{"formula": "H_i defect in amorphous Ga-Zn oxide, cation ratio Ga:Zn = 1:1", "case": "N = 162 atoms, sample 5", "xc": "HISS + transition-state theory with r²SCAN prefactors", "remark": "a learned potential made the glass; the activation energy is too high, to judge by measurements", "log10 of the effective defect diffusivity in cm²/s at 100 °C, Fermi level at the conduction band minimum, including trapping at charge -1": -21.5, "log10 of the effective defect diffusivity in cm²/s at 200 °C, Fermi level at the conduction band minimum, including trapping at charge -1": -17.1, "log10 of the effective defect diffusivity in cm²/s at 300 °C, Fermi level at the conduction band minimum, including trapping at charge -1": -14.2, "log10 of the effective defect diffusivity in cm²/s at 400 °C, Fermi level at the conduction band minimum, including trapping at charge -1": -12.2}
{"formula": "interstitial H in amorphous In-W oxide (In:W = 5:1)", "case": "165-atom sample no. 6", "xc": "HSE06 + transition-state theory with r²SCAN prefactors", "remark": "a learned potential made the glass; the activation energy is too high, to judge by measurements on In-Ga-Zn oxides", "log10 of the effective defect diffusivity in cm²/s at 200 °C, Fermi level at the conduction band minimum, including trapping at charge -1": -15.5, "log10 of the effective defect diffusivity in cm²/s at 400 °C, Fermi level at the conduction band minimum, including trapping at charge -1": -10.9}